Ruddlesden–Popper FFeO3Sr2, ferromagnetic
functional: WC
magnetic moment: 0.59 Bohr magnetons per atom

CO8Si2Sn in C2
functional: SCAN
calculated smallest direct gap: 3.448 eV

C5Ge3Si7Sn in Pm, +1.5% isotropic strain within the (010) plane
functional: PBEsol
lattice constant a: 6.223 angstrom
length of lattice vector b: 3.150 angstrom
c: 11.62 angstrom
density: 4.412 g/cc
⟨d_NN⟩: 2.021 angstrom
min. Ge–1NN distance: 2.291 angstrom

rutile titania, at a pressure of 4.5 GPa
functional: PBE
remark: doubtful
lowest optical phonon frequency at Γ (imaginary shown as negative): 80.47 cm^-1

rock salt hafnium mononitride, +3.6% isotropic strain within the (111) plane
functional: SCAN
density of states within about 0.2 eV of the Fermi energy: 0.297 states/eV per atom
Fermi-surface average of v_F: 10.94 10⁵ m/s

Si2Sn in I-4m2
functional: PBE
volume: 25.2 Å^3/atom

HfPtSi2 in Pmma
functional: revPBE
remark: doubtful: it includes the strain energy of another functional's geometry
formation enthalpy: -0.58 eV per atom

VTe2, sheet
functional: PBE
average in-plane Young's modulus Y_2D: 54.62 N/m
maximum local spin moment: 1.039 μ_B